Simulation summary

We ran PBEsol on HSE06 geometries on an interstitial nitrogen atom (N_i) in 4H-SiC (4H polytype, charge 0, spin 1/2, about Cs symmetry, nucleus: Si with 4 C at 1.85 to 1.89 Å, 4.4 Å from the atom with the most spin, mean of 2 alike) (remark: the isotropic part lacks core polarization) and found that its isotropic ²⁹Si hyperfine coupling a is -15.0 MHz and its axial ²⁹Si hyperfine coupling b (A∥ = a + 2b) is -1.52 MHz.

We ran PBEsol on r²SCAN geometries on an extra Ag atom in amorphous TaC (relaxed from the largest voids, mean over sites) (remark: not checked against measurements; a learned potential made the glass; the glass settled further at some sites) and found that its solution energy (against bulk Ag) is 0.59 eV.

We ran HSE06 + Boltzmann transport with a constant mean free path on Al4Ca (space group I4/mmm) (after r2SCAN structural relaxation) (remark: the same calculation in r2SCAN missed its lab check; the mean Hall coefficient's sign depends on the scattering that is assumed; so anisotropic that a polycrystal's value can lie far from the mean) and found that its ordinary weak-field Hall coefficient at 295 K (negative if electron-like) (field along a) is -2.67 ×10⁻¹⁰ m³/C, its ordinary weak-field Hall coefficient at 295 K (negative if electron-like) (field along c) is -1.44 ×10⁻¹⁰ m³/C and its ordinary weak-field Hall coefficient at 295 K (negative if electron-like) (averaged over directions) is -2.26 ×10⁻¹⁰ m³/C.

When a single Ti adatom at a close-packed step of Cu(100) is calculated with RPBE, the energy at the step's foot relative to the terrace is -0.589 eV.

When gaseous AlMeI2 (name: diiodo(methyl)aluminium) is calculated with CCSD(T)//ωB97X-D3(BJ) (remark: not checked against measurements), the adiabatic electron affinity is 1.21 eV and the anion vertical detachment energy is 2.16 eV.

When a silicon-site vacancy (V_Si) in RhSi (space group P213) is calculated with RPBE + dilute-defect thermodynamics (remark: the same calculation in r2SCAN missed its lab check on diffusion in compounds), the effective (Arrhenius) formation energy at 300 °C (stoichiometric crystal) is 1.02 eV, the effective (Arrhenius) formation energy at 300 °C (0.2 at.% excess Rh) is 0.01 eV and the effective (Arrhenius) formation energy at 300 °C (0.2 at.% excess Si) is 2.04 eV.

We ran harmonic transition-state theory on rev-vdW-DF2 on the elementary step *MoCl → *Mo + *Cl on Mo(321) (remark: this method missed its lab check on barriers) and found that its log10 of the forward rate constant in s⁻¹ (200 °C) is 10.2, its log10 of the forward rate constant in s⁻¹ (300 °C) is 10.7, its log10 of the forward rate constant in s⁻¹ (400 °C) is 11.0 and its log10 of the backward rate constant in s⁻¹ (300 °C, per site at unit coverages) is 9.8.

We ran PBEsol on interstitial F at the 1/2⟨110⟩ edge dislocation in Pd (space group Fm-3m) (Burgers vector 1/2⟨110⟩, line along ⟨112⟩, glide plane (111), one defect per 9.5 Å of line) and found that its distance from F to its nearest atom (at the core) is 2.16 Å, its Löwdin charge of F (at the core) is -0.52 e, its distance of its best site from the core's centre is 3.8 Å and its excess Voronoi volume of its best site in the clean core is 4.3 %.

When an M-phase (P21/c) Hf0.5Zr0.5O2 (010) film with 6 layers of metal ions and vacuum on both sides (alternating Hf and Zr planes, 2 H2O adsorbed per 27 Å² cell on each surface) is calculated with one-shot HSE06 on r²SCAN+rVV10 orbitals and geometries (remark: the same calculation in r2SCAN+rVV10 missed its lab check), the surface energy (mean of both faces, relative to the crystal and free H2O at 0 K) is -0.09 J/m2 and the energy change from the bare film (per H2O taken up, negative if favorable) is -1.199 eV.

When the reaction Mo(NtBu)2(NMe2)* + H2 → MoH(NtBu)2* + HNMe2 on AlN(0001), with NH2 on three in four of the top Al atoms and NH3 on the rest, carrying the product of N-H* + Mo(NtBu)2(NMe2)2 → N-Mo(NtBu)2(NMe2)* + HNMe2 (1.00 nm² supercell) is calculated with r²SCAN+rVV10 (remark: not checked against measurements; the polar slab has an unscreened field; the precursor's own reaction is doubtful; the reference surface relaxed to a lower form), the transition-state energy (relative to the separated reactants) is 1.60 eV, the reaction energy (from the separated reactants to the adsorbed products) is 0.31 eV, the reaction energy (from the separated reactants to the separated products) is 0.77 eV and the desorption energy of the gaseous product is 0.46 eV.

We ran r2SCAN on an O atom (bonded to 1 Ga and 3 Zn; 3.57 Å from the defect) at an O vacancy holding one H (charge +1; as H on metal; the missing O was bonded to 1 In, 1 Ga and 1 Zn; nearest metals Zn at 1.9 Å, In at 2.1 Å, Ga at 2.7 Å, Zn at 3.4 Å and Zn at 3.4 Å) in amorphous InGaZnO4 of low density (5.53 g/cm³) (remark: not checked against measurements; a learned potential made the glass; includes a lasting rearrangement of the glass; without the cell's charged background, about 0.2 eV higher per unit of positive charge; with the core hole its sign may differ) and found that its initial-state O 1s binding-energy shift (relative to its element's mean in the defect-free film) is 0.69 eV and its initial-state O 1s binding-energy shift (relative to the same atom without the defect) is 0.18 eV.

When the elementary step Co(CH2CHCH2)(CO)2* → Co(CO)2* + CH2CHCH2* on CoAl(110) with mixed Al/Co termination is calculated with optB88-vdW//rev-vdW-DF2 (remark: the same calculation in rev-vdW-DF2 missed its lab check; no saddle was found on the path), the energy of the proposed path's top above the adsorbed reactant is 0.84 eV.

When the aqueous cleavage of the Ge-O bond of Ge(OH)3-OSiH3 (a cluster model of SiGe's oxide) by H2O2 (keeping its O-O bond) (3 additional explicit water molecules, 1 M etchant, associative mechanism) is calculated with LC-ωPBE-D3(BJ)/SMD//B3LYP-D4 (remark: this method missed its lab check; the change with temperature is unreliable), the log10 of the Eyring rate per bond in s⁻¹ (80 °C, 1 mol/L of etchant) is -0.2.

When the reaction N-H* + TiI4 → N-TiI3* + HI on non-crystalline Si3N4 with 4.3 surface NH2 and 4.3 surface NH per square nanometer (1.16 nm² supercell) is calculated with rev-vdW-DF2//r²SCAN+rVV10 (remark: not checked against measurements; its edge-sharing tetrahedra may be unusually reactive; one patch of a glass that a learned potential made; other bonds change too; the adsorbed by-product has given its proton to another atom; the slab has a lower form), the reaction energy (from the separated reactants to the adsorbed products) is -1.30 eV and the desorption energy of the gaseous product is 0.92 eV.

We ran ωB97X-D3(BJ) on gaseous LuS (name: lutetium monosulfide) and found that its zero-point energy is 0.030 eV and its harmonic wavenumber is 488 cm-1.

We ran PBEsol ΔSCF on r²SCAN+rVV10 geometries on a Cl atom (bonded to F) of gaseous chlorine monofluoride (ClF) (isolated molecular species) and found that its core-level Cl 2p3/2 binding energy (from the vacuum level, calibrated to one measured line) is 209.35 eV and its core-level Cl 2p3/2 binding-energy shift (relative to Cl bonded to H in gaseous HCl) is 1.96 eV.